r2SCAN gives intermetallic Y4Zn3Al [#47] a net spin moment of 0.00 μ_B/atom.
r²SCAN+rVV10 predicts that potassium magnesium telluride (K2MgTe2) [#72] has an E_f of -1.23 eV/atom.
r2SCAN predicts that yttrium cobalt germanide (Y4CoGe8) [#8] has a cell volume per atom of 20.1 Å³/atom.
r²SCAN+rVV10 gives silver cadmium indium selenide (AgCd2InSe4) [#8] a net spin moment of 0.00 μ_B/atom.